First-principles data

Formula; Functional; Remark; Thermochemical threshold at 0 K [eV]
the gas-phase ion-pair formation e⁻ + HfCpF2 → HfF2⁺ + Cp⁻ + e⁻; r2SCAN-D4//ωB97X-D3(BJ); not checked against measurements; 10.22
electron-induced fragmentation of gas-phase CH into H⁺, a neutral carbon atom and 2 outgoing electrons; r2SCAN-D4//ωB97X-D3(BJ); not checked against measurements; 16.94
gas-phase dissociative electron attachment e⁻ + WCp2H → WCpH + Cp⁻; ωB97M-V//ωB97X-D3(BJ); not checked against measurements; 3.63
the gas-phase dissociative electron attachment e⁻ + SiMe3(OCH2CF3) → SiMe3⁻ + OCH2CF3; r2SCAN-D4//ωB97X-D3(BJ); not checked against measurements; 4.14
gas-phase electron-impact dissociative ionization SiFClI + e⁻ → Cl⁺ + SiFI + 2e⁻; PBE0-D3(BJ)//ωB97X-D3(BJ); not checked against measurements; 15.97
gas-phase dissociative ionization e⁻ + GeH(NMe2)2 → GeH(NMe2) + NMe2⁺ + 2 e⁻; ωB97M-V//ωB97X-D3(BJ); "not checked against measurements; a ground state's spin is unsure; the ion is taken intact, though it has a lower isomer"; 10.02
gas-phase ion-pair formation e⁻ + TaMe3 → TaMe2⁺ + CH3⁻ + e⁻; r2SCAN-D4//ωB97X-D3(BJ); "not checked against measurements; a ground state's spin is unsure"; 9.62
electron-attachment-induced fragmentation of vapor-phase InF2I into InF2⁻ and neutral I; CCSD(T)//ωB97X-D3(BJ); not checked against measurements; -0.63
the gas-phase dissociative ionization e⁻ + CH2FBr → CHFBr⁺ + H + 2 e⁻; r2SCAN-D4//ωB97X-D3(BJ); -; 12.38
the gas-phase dissociative ionization e⁻ + MoO2(OH)2 → MoO(OH)2⁺ + O + 2 e⁻; PBE0-D3(BJ)//ωB97X-D3(BJ); not checked against measurements; 14.31
the gas-phase dissociative electron attachment e⁻ + Zn(vinyl)2 → Zn(vinyl) + C2H3⁻; r2SCAN-D4//ωB97X-D3(BJ); not checked against measurements; 2.81
gas-phase ion-pair formation e⁻ + GeHEt3 → GeHEt2⁻ + C2H5⁺ + e⁻; B2GP-PLYP-D3(BJ)//ωB97X-D3(BJ); not checked against measurements; 10.03